Calculated properties

| formula | symmetry | system | method | remark | result | measured |
|---|---|---|---|---|---|---|
| Ti2Fe3Co4Si3 | P-3m1 | - | DFT (r2SCAN) | - | incompressibility 229 GPa | - |
| Cu2Ge2Te3 | Cm | - | r²SCAN+rVV10 | - | volume 25.9 Å^3/atom | - |
| La3Hf4N3 | P-3 | - | DFT (r2SCAN) | - | ΔEf -1.10 eV atom⁻¹ | - |
| SrCuZnF7 | P21 | - | DFT (r2SCAN) | - | ΔEf -2.73 eV atom⁻¹ | - |
| ordered CoGe0.5Si0.5 | P21 | (101) face, NSP calculation | DFT (r2SCAN) | - | WF 4.94 eV | - |
| Th2BTe | R-3m | - | r²SCAN+rVV10 | - | volume 26.6 Å^3/atom | - |
| Be7BO7N | P3m1 | - | DFT (r2SCAN) | - | modulus of rigidity (G) 185 GPa; elastic modulus (E) 443 GPa | - |
| wurtzite magnesium sulfide | - | - | DFT (r2SCAN) | - | density 2.06 g/cc; E_coh per atom 3.99 eV atom⁻¹ | MgS (Fm-3m): cohesive energy 739 kJ/mol (heats of formation); MgS (cubic, Fm-3m): density 2.68 g/cm³ (theoretical density) |
| SrRu2SiBi2 | R-3m | - | DFT (r2SCAN) | - | density 8.86 g/cc; ΔE vs. competing phases 398 meV per atom; E_coh per atom 4.11 eV atom⁻¹; Fermi-level density of states 0.72 per eV per atom | - |
| LiMnRhO4 | P3121 | - | r²SCAN+U | - | density 5.28 g/cc; ΔE vs. competing phases 5 meV per atom | - |
| LaAgMgSe3 | R3m | - | r²SCAN+rVV10 | - | ΔEf -1.44 eV atom⁻¹ | - |
| Ba2PbWO6 | Fm-3m | - | DFT (r2SCAN) | - | modulus of rigidity (G) 26 GPa; elastic modulus (E) 73 GPa | - |
| Ti3WN6 | P2/m | NSP calculation | DFT (r2SCAN) | - | volume 11.8 Å^3/atom | - |
| LaYCo4B4 | P4/mmm | - | DFT (r2SCAN) | - | ΔEf -0.48 eV atom⁻¹ | - |
| NiW2O7 | P-1 | - | r²SCAN+U+rVV10 | - | volume 11.2 Å^3/atom | - |
| HfMo3O6 | P2/m | - | DFT (r2SCAN) | the magnetic order is undecided | largest local moment 0.27 μ_B; absolute spin polarisation at the Fermi level 47 % | - |